rhombohedral Mg3(BO3)2 (R-3c, rhombohedral) | r²SCAN+rVV10 | max(⟨m_e*⟩, ⟨m_h*⟩): 1.54 m₀ | ratio of the larger to the smaller of the average electron and hole effective masses: 3.30
Li2O2 (P-62m) | r2SCAN meta-GGA | max(⟨m_e*⟩, ⟨m_h*⟩): 2.27 m₀ | ratio of the larger to the smaller of the average electron and hole effective masses: 2.85
BaCd2Sb2 (P-3m1) | r²SCAN+rVV10 | max(⟨m_e*⟩, ⟨m_h*⟩): 0.29 m₀
TaNbS8 (Cc) | r2SCAN meta-GGA | max(⟨m_e*⟩, ⟨m_h*⟩): 0.90 m₀
cubic K2TiTeO6 (Fm-3m, cubic) | r2SCAN meta-GGA | max(⟨m_e*⟩, ⟨m_h*⟩): 1.86 m₀ | ratio of the larger to the smaller of the average electron and hole effective masses: 4.15
tetragonal BaCu2S2 (I4/mmm, tetragonal) | r²SCAN+rVV10 | max(⟨m_e*⟩, ⟨m_h*⟩): 1.41 m₀
monoclinic RbICl4 (C2/c, monoclinic) | r²SCAN+rVV10 | max(⟨m_e*⟩, ⟨m_h*⟩): 3.45 m₀ | ratio of the larger to the smaller of the average electron and hole effective masses: 1.34
defect chalcopyrite HgIn2Se4 | r2SCAN meta-GGA | max(⟨m_e*⟩, ⟨m_h*⟩): 0.74 m₀
tetragonal Pb3O4 (P4_2/mbc, tetragonal) | r2SCAN meta-GGA | max(⟨m_e*⟩, ⟨m_h*⟩): 1.66 m₀
trigonal HgAs2O6 (P-31m, trigonal) | r2SCAN meta-GGA | max(⟨m_e*⟩, ⟨m_h*⟩): 1.05 m₀
orthorhombic SnGeSe2 (Pmc2_1, orthorhombic) | r²SCAN+rVV10 | max(⟨m_e*⟩, ⟨m_h*⟩): 0.53 m₀
monoclinic InGa2Se3 (Cm, monoclinic) | r²SCAN+rVV10 | max(⟨m_e*⟩, ⟨m_h*⟩): 0.36 m₀
orthorhombic NaCuHfSe3 (Cmcm, orthorhombic) | r2SCAN meta-GGA | max(⟨m_e*⟩, ⟨m_h*⟩): 0.53 m₀
monoclinic SbAsO4 (P2_1/m, monoclinic) | r2SCAN meta-GGA | max(⟨m_e*⟩, ⟨m_h*⟩): 0.99 m₀ | ratio of the larger to the smaller of the average electron and hole effective masses: 1.06
thortveitite-type Mg2As2O7 | r2SCAN meta-GGA | max(⟨m_e*⟩, ⟨m_h*⟩): 2.27 m₀ | ratio of the larger to the smaller of the average electron and hole effective masses: 5.28
rhombohedral Ca3SbN (R-3m, rhombohedral) | r2SCAN meta-GGA | max(⟨m_e*⟩, ⟨m_h*⟩): 0.65 m₀
rhombohedral InGeS (R-3m, rhombohedral) | r²SCAN+rVV10 | max(⟨m_e*⟩, ⟨m_h*⟩): 0.28 m₀
KCaI3 (R3c) | r²SCAN+rVV10 | max(⟨m_e*⟩, ⟨m_h*⟩): 1.56 m₀ | ratio of the larger to the smaller of the average electron and hole effective masses: 1.25
tetragonal Sr2PbSe3 (I4/mmm, tetragonal) | r²SCAN+rVV10 | max(⟨m_e*⟩, ⟨m_h*⟩): 0.25 m₀
monoclinic TlGeIBr2 (Cm, monoclinic) | r²SCAN+rVV10 | max(⟨m_e*⟩, ⟨m_h*⟩): 0.19 m₀
rhombohedral Y2CI2 (R-3m, rhombohedral) | r²SCAN+rVV10 | max(⟨m_e*⟩, ⟨m_h*⟩): 0.74 m₀
monoclinic Cs2Ge2IBr5 (Pm, monoclinic) | r²SCAN+rVV10 | max(⟨m_e*⟩, ⟨m_h*⟩): 0.16 m₀
tetragonal LiCa4Sb2N (I-4m2, tetragonal) | r2SCAN meta-GGA | max(⟨m_e*⟩, ⟨m_h*⟩): 0.40 m₀
orthorhombic SrHfS3 (Pnma, orthorhombic) | r²SCAN+rVV10 | max(⟨m_e*⟩, ⟨m_h*⟩): 0.59 m₀
orthorhombic BaSbO2Cl (Cmcm, orthorhombic) | r2SCAN meta-GGA | max(⟨m_e*⟩, ⟨m_h*⟩): 3.16 m₀ | ratio of the larger to the smaller of the average electron and hole effective masses: 3.49
orthorhombic Na2SrCdSb2 (Pmc2_1, orthorhombic) | r2SCAN meta-GGA | max(⟨m_e*⟩, ⟨m_h*⟩): 0.49 m₀
orthorhombic BaCu2SnSe4 (Ama2, orthorhombic) | r2SCAN meta-GGA | max(⟨m_e*⟩, ⟨m_h*⟩): 1.49 m₀
hexagonal Tl3OBr (P6_3/mmc, hexagonal) | r²SCAN+rVV10 | max(⟨m_e*⟩, ⟨m_h*⟩): 0.43 m₀
K2NiF4-type Ba2PbO4 | r2SCAN meta-GGA | max(⟨m_e*⟩, ⟨m_h*⟩): 2.04 m₀
Ga4P4Se3S13 (P1) | r²SCAN+rVV10 | max(⟨m_e*⟩, ⟨m_h*⟩): 0.94 m₀ | ratio of the larger to the smaller of the average electron and hole effective masses: 1.06
orthorhombic Ta2NbN3S3 (Pmmn, orthorhombic) | r2SCAN meta-GGA | max(⟨m_e*⟩, ⟨m_h*⟩): 0.59 m₀
trigonal Si3P2 (P3m1, trigonal) | r2SCAN meta-GGA | max(⟨m_e*⟩, ⟨m_h*⟩): 0.47 m₀